DFT results

Si-substituted ZrO2 (monoclinic, P21/c) with a Si cation fraction of 6.25%, epitaxially strained to the (001) plane of the polar phase at -1% biaxial strain, in its own lowest-energy orientation, single Zr30Si2O64 SQS
functional: r2SCAN+rVV10
remark: not checked against measurements; the monoclinic phase is strongly distorted
energy relative to the polar Pca21 film: -15.9 meV per formula unit

LaAuSn [P6_3mc], r²SCAN geometry
functional: r2SCAN + spin-orbit coupling
remark: its Fermi surface is small, so slight doping could change this greatly
mean Fermi velocity: 3.71 ×10⁵ m/s

HNMe2 adsorbed on bare Si(100), with buckled dimers (p(2×2)), coverage 0.85 per nm², intact
functional: CCSD(T)-corrected RPA+rSE//r2SCAN+rVV10
remark: this method missed its lab check
adsorption energy (negative if bound): -2.06 eV

epsilon-NiIn [P6/mmm]
functional: HSE06
remark: not checked against measurements; this method has a lower state, which isn't used
product ρλ of resistivity and mean free path (constant mean free path, along a): 33.2 ×10⁻¹⁶ Ω m²
product ρλ of resistivity and mean free path (constant mean free path, along c): 6.15 ×10⁻¹⁶ Ω m²
product ρλ of resistivity and mean free path (constant mean free path, averaged over directions): 13.5 ×10⁻¹⁶ Ω m²

amorphous InGaZnO4 (a-InGaZnO4), O atom (bonded to 2 In and 1 Ga; 3.97 Å from the defect) at interstitial H (charge -1; as H on metal; nearest metals Zn at 1.7 Å, In at 1.9 Å, Zn at 2.7 Å, In at 2.9 Å and Ga at 3.3 Å)
functional: r2SCAN
remark: such values missed their lab check; a learned potential made the glass; usually not the lowest form at this charge; includes a lasting rearrangement of the glass
quadrupole coupling C_Q of ¹⁷O: 5.23 MHz
field-gradient asymmetry η: 0.31

SiH4* → SiH3* + H* on W(110)
functional: harmonic transition-state theory on RPBE//rev-vdW-DF2
remark: it probably has a faster way to split
log10 of the forward rate constant in s⁻¹ (200 °C): 12.8
log10 of the forward rate constant in s⁻¹ (300 °C): 12.8
log10 of the forward rate constant in s⁻¹ (400 °C): 12.8
log10 of the backward rate constant in s⁻¹ (300 °C, per site at unit coverages): 9.6
log10 of the reaction probability per collision from the gas (300 °C): 0.0

a vacancy of Se in free-standing monolayer GaSe
functional: HSE06
remark: a charge is only barely stable
most stable charge with Fermi level in mid gap: 0.00 e
highest stable charge: 2 e
lowest stable charge: -1 e

a free-standing (010) film of 6 cation layers cut from monoclinic (P21/c) ZrO2, with 4 H2O taken up on each face per 27 Å² cell
functional: LDA on r2SCAN+rVV10 geometries
remark: the same calculation in r2SCAN+rVV10 missed its lab check
surface energy (mean of both faces, relative to the crystal and free H2O at 0 K): -1.79 J/m2
energy change from the bare film (per H2O taken up, negative if favorable): -1.408 eV

c-boron nitride, oxygen–carbon defect pair (O_N–C_N), ground-state configuration in each charge state
functional: HSE06
remark: not checked against measurements
lowest principal value of the elastic dipole (positive if it expands the crystal) (charge +1, Fermi level at the valence band top): 3.0 eV
middle principal value of the elastic dipole (positive if it expands the crystal) (charge +1, Fermi level at the valence band top): 7.4 eV
highest principal value of the elastic dipole (positive if it expands the crystal) (charge +1, Fermi level at the valence band top): 8.5 eV

Σ31 (651)[-111] symmetric tilt grain boundary in fcc Ir
functional: r2SCAN
remark: not checked against measurements
work of separation: 4.51 J/m²

one Pt atom on a free-standing octahedral (1T) HfS2 monolayer missing one S atom from its upper face
functional: HSE06+rVV10 on r2SCAN+rVV10 geometries
remark: the same calculation in r2SCAN+rVV10 missed its lab check
binding energy (at its deepest site, against the free atom, positive if bound): 7.33 eV
energy relative to the free atom (at the transition state for passing through): -4.36 eV
energy relative to an adatom on the pristine sheet (at its deepest site): -2.84 eV
energy relative to an adatom on the pristine sheet (at the transition state for passing through): 0.13 eV

rhombohedral perovskite lanthanum aluminium oxide, titanium interstitial defect (Ti_i)
functional: DD-RSH-CAM
remark: the guest may have taken a host atom's site
distance from the Ti atom to its nearest neighbour, O (charge +4): 1.79 Å

O(2×2)/Ru(0001) surface with hcp-site O at 1/4 ML coverage, surface Ru atom (bonded to H, O and 9 Ru; 1.1 Å below the adsorbate-free surface's top heavy atom) beside the adsorbed product of the step RuCp2 → C10H9Ru* + H* (RuCp2 dissociates at a C-H bond of a ring), surface coverage 0.99 nm⁻²
functional: r2SCAN ΔSCF on r2SCAN+rVV10 geometries
remark: its lab check passed, but had no case like this; the product may have lower forms
core-level Ru 3d5/2 binding energy (from the Fermi level, calibrated to one measured line): 279.98 eV
core-level Ru 3d5/2 binding-energy shift (relative to the substrate's own line): -0.02 eV
initial-state part of the Ru 3d5/2 shift (relative to the substrate's own line): 0.07 eV
final-state (screening) part of the Ru 3d5/2 shift (relative to the substrate's own line): -0.09 eV

a single Cu adatom at a close-packed step of Rh(100)
functional: transition-state theory on RPBE with PBEsol's prefactor
remark: the same calculation in r2SCAN+rVV10 missed its lab check on barriers
rate per path of hopping on the terrace (25 °C): 1800 s⁻¹
rate per path of hopping on the terrace (100 °C): 130000 s⁻¹
rate per path of hopping on the terrace (250 °C): 1.8e+07 s⁻¹
rate per path of hopping on the terrace (400 °C): 2.7e+08 s⁻¹

electron-impact ion-pair formation of Re⁺ and F⁻ from gas-phase ReF
functional: PBE0-D3(BJ)//ωB97X-D3(BJ)
remark: not checked against measurements; includes a large, rough spin-orbit shift; a ground state's spin is unsure
thermochemical threshold energy at 0 K: 8.75 eV

Ir(allyl)(g) + e⁻ → Ir(g) + allyl⁻(g)
functional: B2GP-PLYP-D3(BJ)//ωB97X-D3(BJ)
remark: not checked against measurements; includes a large, rough spin-orbit shift
thermochemical threshold energy at 0 K: 2.89 eV

(211) twin boundary in θ-CuAl2
functional: PBEsol
remark: not checked against measurements
grain boundary energy: 0.306 J/m²

nickel monoaluminide [Pm-3m], interstitial nickel (Ni_i)
functional: r2SCAN
remark: a host atom left its site as it relaxed
relaxation volume (216-site supercell): 20.1 Å³
distance from the defect atom to the nearest Ni atom: 2.07 Å
Bader charge of the Ni defect atom: -1.79 e

gaseous Ir(Me-amd)(C2H4), name: (N,N'-dimethylacetamidinato)(ethylene)iridium
functional: ωB97M-V//ωB97X-D3(BJ)
remark: not checked against measurements
vertical ionization energy: 6.41 eV
adiabatic ionization energy: 6.21 eV
adiabatic electron affinity: 0.97 eV
anion vertical detachment energy: 1.52 eV

paired Mg_Ga and O_N substituents at the 180° DW on (10-10) in wz-GaN, IDB* zigzag inversion boundary, net charge 0 on the defect, crystal coordinates (0.333, 0.667, 0) and (0.333, 0.667, -0.5) in the non-polar parent cell, defect density on the wall 1 per 99 Å², wall moving as a whole flat front
functional: r2SCAN on r2SCAN+rVV10 geometries
remark: not checked against measurements
barrier for the wall to step through the defect (easier direction): 3.230 eV
barrier for the wall to step through the defect (harder direction): 3.254 eV
highest overall climb for the wall to pass the defect (easier direction): 3.512 eV
highest overall climb for the wall to pass the defect (harder direction): 3.895 eV
barrier for the same area of wall without the defect: 3.418 eV

MoAl12 [Im-3], r²SCAN geometry
functional: LAK + Boltzmann transport with a constant mean free path
remark: not checked against measurements
transverse orbital magnetoresistance Δρ/ρ (averaged over three axes, with field times mean free path at 100 T nm): 4.0 %
transverse orbital magnetoresistance Δρ/ρ (averaged over three axes, with field times mean free path at 1000 T nm): 100 %
longitudinal orbital magnetoresistance Δρ/ρ (averaged over three axes, with field times mean free path at 100 T nm): 2.3 %
longitudinal orbital magnetoresistance Δρ/ρ (averaged over three axes, with field times mean free path at 1000 T nm): 38 %

BHF2 adsorbed on the Mo (111) facet
functional: RPBE//rev-vdW-DF2
remark: the same calculation in rev-vdW-DF2 missed its lab check
adsorption energy (negative if bound): -0.60 eV
formation energy (against HF(g), BH3(g) and H2(g)): -3.32 eV

reaction of RhCl(CO)2 with Si2H6 to form Rh(SiH3)(CO)2 and SiH3Cl in the gas phase
functional: ωB97X-D3(BJ)
activation entropy at 298 K and 1 bar (from separated reactants, singlet path): -162.9 J/(mol K)
zero-point contribution to the activation enthalpy (from separated reactants, singlet path): 4.3 kJ/mol

amorphous HfO2/amorphous Al2O3 heterostructure, O atom (bonded to 3 Al at 1.79 to 2.19 Å and 1 Hf at 2.34 Å; 2.4 Å from the defect's centre; 1.5 Å into the amorphous Al2O3 from the interface) at an O vacancy (charge +2; 0.3 Å into the amorphous Al2O3 from the interface) in a stack
functional: PBEsol ΔSCF on HSE06 geometries
remark: atoms' shifts narrowly missed their lab check; one small model of the interface; includes a wider rearrangement of the stack; atoms move off their sites; the defect has rebonded away from its first site; the band offset between the layers probably has the wrong sign
core-level O 1s binding-energy shift (relative to the mean line inside the amorphous HfO2 without the defect): 1.48 eV
initial-state part of the O 1s shift (relative to the mean line inside the amorphous HfO2 without the defect): 0.82 eV
final-state (screening) part of the O 1s shift (relative to the mean line inside the amorphous HfO2 without the defect): 0.66 eV

gas-phase reaction ZrCp2(OEt)2 → ZrCp2(OEt) + OEt
functional: a collision-limit estimate on ωB97M(2)//PBE0-D3(BJ)
remark: not checked against measurements
log10 of an upper bound on the high-pressure rate constant in s⁻¹ (200 °C): -23.0
log10 of an upper bound on the high-pressure rate constant in s⁻¹ (300 °C): -15.3
log10 of an upper bound on the high-pressure rate constant in s⁻¹ (400 °C): -9.9

gaseous Ni(C2Me2)(CO)3, name: (2-butyne)tricarbonylnickel
functional: ωB97X-D3(BJ)
Hirshfeld charge on the Ni atom: -0.06 e
Hirshfeld charge on the 2-butyne ligand: 0.11 e
least positive Hirshfeld charge on one carbonyl ligand: -0.02 e
most positive Hirshfeld charge on one carbonyl ligand: -0.01 e

amorphous indium gallium oxide with an atomic In:Ga ratio of 2:1, H atom (of a hydroxyl; nearest O at 0.979 and 2.02 Å; its O has Ga at 1.83 Å (which has 4 O), In at 2.16 Å (6 O)) at interstitial H (charge -1; as a hydroxyl; nearest metals Ga at 2.3 Å, In at 2.6 Å, Ga at 2.7 Å, In at 3.0 Å and Ga at 3.5 Å)
functional: r2SCAN
remark: such values missed their lab check, which had only other elements; a learned potential made the glass; it may ionize in a larger cell; metals trap two of the electrons, and in HSE06 such forms are almost never as stable as charge +1; includes a lasting rearrangement of the glass
quadrupole coupling C_Q of ²H: 0.253 MHz
field-gradient asymmetry η: 0.06

the reaction Co(Me-amd)2* → Co(CH3NC(CH3)NCH2)(Me-amd)* + H* on Co/Si-terminated CoSi(100) precovered with 6.4 Cl per nm², 1.56 nm² cell, Me-amd: N,N'-dimethylacetamidinate
functional: harmonic transition-state theory on r2SCAN+rVV10//rev-vdW-DF2
remark: the same calculation in rev-vdW-DF2 missed its lab check on clean surfaces' barriers; the energy of spin polarization is rev-vdW-DF2's; the slab's lower magnetic state isn't used; may be too fast, as any rise to the separated fragments isn't counted; may be bound too weakly, as this method favours another spin
log10 of the forward rate constant in s⁻¹ (200 °C): 2.9
log10 of the forward rate constant in s⁻¹ (300 °C): 4.8
log10 of the forward rate constant in s⁻¹ (400 °C): 6.1
log10 of the reaction probability per collision from the gas (300 °C, if the layer doesn't block it): 0.0

Pbcn-HfO2 containing 3.12 at.% Y (cation basis) and 1.56 at.% F (anion basis), zero stress, one Hf31YO63F special quasirandom structure (SQS)
functional: HSE06 on r2SCAN+rVV10 geometries
remark: not checked against measurements
calculated band gap (counting any defect levels): 6.54 eV

non-crystalline Al2O3, reaction Al-O + NH3 → Al-NH2 + H-O of one molecule with one Al-O bond, attack on Al bonded to 5 O, cleaving one typical 1.82 Å bond to O that links 3 Al, at 118° and 132° to that bond
functional: transition-state theory on r2SCAN+rVV10
remark: not checked against measurements; a learned potential made the glass; other bonds change too; includes the molecule's move from another atom, where it may react more easily; the attacked bond doesn't fully break; no tunnelling or back reaction
log10 of the prefactor in s⁻¹ (including the zero-point term, 25 °C): 15.0
log10 of the prefactor in s⁻¹ (including the zero-point term, 400 °C): 14.0
log10 of the prefactor in s⁻¹ (including the zero-point term, 900 °C): 13.7

second transition state in the aqueous cleavage of the Si-N bond of Si(NH2)2-NH in the ring Si(NH2)2NH(SiH2NH) (a cluster model of silicon nitride) by HF with H3O⁺, 3 further explicit waters, etchant at 1 mol/L, its parts already together, associative path; at this point: H transfer
functional: ωB97M-V/SMD//B3LYP-D4
Si-N Wiberg bond order (bond to the leaving group): 0.61
intrinsic atomic orbital charge on the central Si: 1.77 e
intrinsic atomic orbital charge on the leaving N: -1.12 e

H interstitial in amorphous In-Ga-Zn-O (In:Ga:Zn = 3:2:1), structure 7, 174 atoms per cell
functional: HISS + transition-state theory with r2SCAN prefactors
remark: a learned potential made the glass; the activation energy is too high, to judge by measurements
activation energy of the defect's diffusivity (charge +1, 100 to 400 °C): 1.39 eV
log10 of the diffusivity's Arrhenius prefactor in cm²/s (charge +1, 100 to 400 °C): -1.1